Simulation summary

Compound	Symmetry	Method	Lowest zone-center optical phonon frequency (negative if imaginary) [cm^-1]
Ga2NSb	P3m1, trigonal	GGA-PBEsol	46.87